Calculated properties

Within BEEF-vdW, a (11-20)-oriented surface of Ba-La-Pd-Ga compound BaLaPd2Ga2 [P-3m1, No. 164] (9.0 Å thick film) (remark: doubtful: it includes the strain energy of another functional's geometry) is found to have a surface energy of 0.8 J/m2. Within GGA-PBEsol, a (111)-oriented surface of Nb-Mo compound NbMo [Fd-3m, No. 227] (11.1 Å thick film) is found to have a surface energy of 3.2 J/m2. A (001)-oriented surface of tantalum titanium oxide TaTi2O6 [P42/mnm, No. 136] (4.5 Å thick film) was studied in r²SCAN+D3(BJ)-ATM, where its surface energy equals 1.9 J/m2. Within PET-OMAD-S (machine-learned potential), a (110)-oriented surface of Zr-Ta-Ir compound ZrTaIr2 [P4/mmm, No. 123] (4.2 Å thick film) is found to have a surface energy of 2.3 J/m2. A (101)-oriented surface of Y-Ni-Cu compound YNi2Cu4 [I4/mmm, No. 139] (11.3 Å thick film) was studied in mBEEF (remark: doubtful: it includes the strain energy of another functional's geometry), where its surface energy equals 1.6 J/m2. The (110) surface of TiNi4 [I4/m] (7.9 Å film) was studied in HSE (remark: doubtful: it includes the strain energy of another functional's geometry), where its surface energy equals 2.3 J/m2. A (100)-oriented surface of yttrium nitride Y4N3 [I4/mmm, No. 139] (12.2 Å thick film) was studied in HSE (remark: doubtful: it includes the strain energy of another functional's geometry), where its surface energy equals 1.0 J/m2. Within GGA-PBEsol, a (11-20)-oriented surface of Nb-Au compound NbAu2 [P6/mmm, No. 191] (6.9 Å thick film) is found to have a surface energy of 2.0 J/m2. A (10-11)-oriented surface of Ru-Ir compound RuIr4 [R-3m, No. 166] (9.3 Å thick film) was studied in r²SCAN+SOC (remark: doubtful: it includes the strain energy of another functional's geometry), where its surface energy equals 3.1 J/m2. A (110)-oriented surface of Zr-Cr-Zn compound Zr2CrZn [P4/mmm, No. 123] (9.2 Å thick film) was studied in r²SCAN+SOC (remark: doubtful: the reference from which the result counts may be unsound), where its surface energy equals 1.3 J/m2. Within GGA-PBEsol, the (101) Ta2La2O5Se2 surface [I4/mmm, No. 139] (8.0 Å thick film) is found to have a surface energy of 0.7 J/m2. Within HSE, a (110)-oriented surface of La-Y-Rh-Cu compound LaYRhCu [F-43m, No. 216] (12.3 Å thick film) (remark: doubtful: it includes the strain energy of another functional's geometry) is found to have a surface energy of 0.9 J/m2. A (100)-oriented surface of Sc-In-Al compound Sc5In2Al [I4/mmm, No. 139] (11.1 Å thick film) was studied in HSE (remark: doubtful: it includes the strain energy of another functional's geometry), where its surface energy equals 1.2 J/m2. The (110) surface of Fe5GaAl4 [P4/mmm] (6.0 Å film) was studied in r²SCAN (remark: doubtful: the reference from which the result counts may be unsound), where its surface energy equals 1.5 J/m2. A (110)-oriented surface of tin telluride SnTe3 [P4/mmm, No. 123] (18.9 Å thick film) was studied in HSE (remark: doubtful: it includes the strain energy of another functional's geometry), where its surface energy equals 0.1 J/m2. Within GGA-PBEsol, a (110)-oriented surface of Mn-Fe-Co-Pd compound MnFeCoPd [P4mm, No. 99] (3.8 Å thick film) is found to have a surface energy of 2.2 J/m2.